Calculated properties

According to r²SCAN, a (321)-oriented surface of TcW<sub>4</sub> in I4/m, No. 87 has a work function Φ of 4.26 eV.